Task: estimate the PBEsol on rescaled r²SCAN geometries result for the complex of two silicon atoms replacing two copper atoms in cubic Cu (Fm-3m, cubic) (108-site supercell, 2.72 Å apart, on lattice sites 2.53 Å apart, sharing 4 host neighbours) (remark: the same calculation in r2SCAN missed its lab check on indium's pairs in Cu and Ag).
Answer: binding energy Eb (positive values indicate an attractive interaction) -0.209 eV

Task: estimate the r²SCAN-D4//ωB97X-D3(BJ) result for the product complex of the gas-phase ligand exchange Mo(N(CH3)2)4 + SiH2Cl2 → Mo(N(CH3)2)3Cl + SiH2ClN(CH3)2 (singlet) (remark: not checked against measurements).
Answer: relative enthalpy at 298 K (vs. separated reactants) -66.0 kJ/mol

Q: What does HSE give for interstitial O in InGaZnO4 (P2/m) (with its cations ordered, net spin 0 μB at charge +2 and 1 μB at charge +1) (remark: one vibration describes it poorly; such values missed their lab check)?
A: The effective harmonic phonon energy of the q = +2 potential energy curve in the +2/+1 configuration coordinate diagram is 42 meV and the effective harmonic phonon energy of the q = +1 potential energy curve in the +2/+1 configuration coordinate diagram is 29 meV.

Q: What does ωB97M-V//r²SCAN+rVV10 give for the reaction O-H* + SiH3(NiPr2) → O-SiH3* + HNiPr2 (first ligand exchange) on Ge(100)-(2×1) with OH-Ge-Ge-H dimers, all oriented the same way along the row (1.28 nm² cell) (remark: not checked against measurements; the by-product is still bonded)?
A: The E_rxn with the gaseous product still adsorbed, relative to the separated reactants is -0.60 eV.

Q: What does r²SCAN+rVV10 give for a single Cu adatom on W(110), with half a layer of O in threefold hollows (2×1)?
A: The adatom–W bond length (shortest) at the lowest-barrier diffusion transition state is 2.46 angstrom, the transition-state height above the clean surface's topmost atom, for the lowest-barrier hop is 0.98 angstrom, the Bader charge at the transition state of the lowest-barrier hop is 0.03 e and the adatom spin moment magnitude (Hirshfeld) at the lowest-barrier hopping saddle point is 0.00 μB.

Task: estimate the HSE06-D3//r²SCAN+rVV10 result for trimethylsiloxy-functionalized α-cristobalite SiO2(101) (2.4 OSiMe3 and 2.4 OH per nm²) with adsorbed H2S (coverage 0.61 per nm², intact) (remark: not checked against measurements; one of several forms of this termination).
Answer: electronic adsorption energy ΔE_ads, exothermic negative -0.52 eV

Q: What does r²SCAN-D4/SMD//B3LYP-D4 give for the aqueous reaction CH3C(O)OOH + H14Si9 (SMILES [SiH2]1[SiH]2[SiH2][SiH]3[SiH2][SiH]1[SiH2][SiH]3[SiH2]2) → CH3COOH + H14OSi9 (SMILES O[Si]12[SiH2][SiH]3[SiH2][SiH]([SiH2][SiH]1[SiH2]3)[SiH2]2) (undissociated molecules at 1 mol/L in pure water, no explicit solvent) (remark: checked against only a few measurements)?
A: The Gibbs free energy change for the reaction at 25 °C is -385.4 kJ/mol.

Q: What does PBE0-D3(BJ)//ωB97X-D3(BJ) give for the gas-phase dissociative ionization e⁻ + IrCl(OH) → Ir(OH)⁺ + Cl + 2 e⁻ (remark: not checked against measurements)?
A: The thermodynamic threshold energy at 0 K is 12.71 eV.